According to HSE06, a Zn atom (bonded to 4 O at 1.88 to 2.13 Å; 3.4 Å from the defect's centre; 4.0 Å into the amorphous InGaZn4O7 from the interface) at N on O's site with added H (charge +5; spin moment 1 μB; 6.7 Å into the amorphous InGaZn4O7 from the interface) in a stack of non-crystalline Al2O3 layer over a non-crystalline InGaZn4O7 underlayer (remark: one small model of the interface; includes a wider rearrangement of the stack; an unsure alignment; atoms move off their sites) has a ground-state intrinsic atomic orbital (IAO) charge on the zinc atom of 1.49 e.